Calculated properties

compound & space group & system & experiment & functional & remark & magnetic moment per atom [μB/atom] \\
\hline
SnMn$_2$Sr$_2$Ge & Imma, orthorhombic & - & - & HSE06 & not the ground state & 1.62 \\
tetragonal EuCo$_2$P$_2$ & I4/mmm & - & - & LDA (VWN) & - & 1.57 \\
ErGeS & P4/nmm & - & - & PBEsol & - & 0.88 \\
Pt5Ni & Amm2 & - & - & HSE06 & - & 0.58 \\
CaFeO2 & P4/mmm & on the lattice of CaCuO2 & - & r2SCAN+rVV10 & - & 0.87 \\
MnS & I-4m2, tetragonal & - & - & B3LYP & - & 0.00 \\
cubic double perovskite TaErBa$_2$O$_6$ & - & - & - & PBEsol & - & 0.30 \\
MnVCo6Al4 & I4/mmm & - & - & r2SCAN & doubtful & 0.54 \\
AgCo$_3$Ca$_2$ & R-3m, rhombohedral & - & - & WC & - & 0.61 \\
MnFeCo2Ni6 & Pm & - & - & LDA & - & 1.14 \\
LaTi5Al4 & P4/mmm & on the lattice of LaSc5Al4 & - & mBEEF & doubtful & 0.57 \\
NiPtFe & I4mm, tetragonal & (110) plane strained biaxially by +1.6% & - & AM05 & - & 1.27 \\
ZnCo$_2$V & I4/mmm, tetragonal & - & - & r2SCAN & - & 0.28 \\
PbFe$_5$ & P-3m1, trigonal & - & - & PBEsol & - & 1.92 \\
Mn2GeSiAs4 & I-4 & - & - & HSE06 & not the ground state & 1.25 \\
rhombohedral FeBiO$_3$ & R3c, rhombohedral & (0001) plane strained biaxially by -2% & FeBiO3 (perovskite): saturation moment per atom = 0.01 μB (in a saturating field, 5 K, weak ferromagnetism of canted antiferromagnet, epitaxial film, SQUID magnetometry) & SCAN+rVV10 & - & 0.00 \\
ErSeF & P4/nmm, tetragonal & - & - & HSE06 & - & 0.97 \\
CrWCl4F2 & P-1 & - & - & r2SCAN & - & 0.19 \\
Cr$_2$MnS$_4$ & P-1, triclinic & same cell size and shape as MnCr$_2$Se$_4$ & unstrained Cr2MnS4 (spinel, Fd-3m): saturation moment per atom = 0.186 μB (low temperature, canted Mn sublattice) & AM05 & - & 0.00 \\
CoTiGe & P-62m, hexagonal & -3.6% uniaxial strain parallel to [11-20] & - & optB88-vdW & - & 0.00 \\
O & P4$_2$/mnm, tetragonal & pressure: 3 GPa & - & r2SCAN+SOC & - & 1.00 \\
Sc3TiCu4 & P4/mmm & - & - & PBEsol & - & 0.09 \\
PtMnO$_4$ & I4$_1$md, tetragonal & - & - & TASK & - & 0.00 \\
Fe2Si & P-3m1 & +0.75% shear strain between [0001] and [11-20] & - & PBEsol+SOC & - & 0.67 \\
NiCo$_3$ & Pm-3m, cubic & pressure: 4.5 GPa & - & PBEsol & - & 1.38 \\
Al$_3$Fe$_2$Mn & P4/mmm, tetragonal & - & - & PBEsol+SOC & - & 0.53 \\
BiFe$_2$SbO$_8$ & Immm, orthorhombic & +1.6% uniaxial strain parallel to [100] & - & PBEsol & - & 0.00 \\
RuLiF$_6$ & P312, trigonal & - & - & HSE06 & - & 0.38 \\
Co$_4$NiNb & F-43m, cubic & - & - & HSE06 & - & 1.13 \\
CrTi$_3$N$_4$ & Pm-3m, cubic & - & - & AM05 & - & 0.30 \\
L12 GaFe$_3$ & - & (001) plane strained biaxially by -1% & - & PBEsol & - & 1.70 \\
Fe5SiAs & P4/mmm & - & - & LDA (VWN) & - & 1.21 \\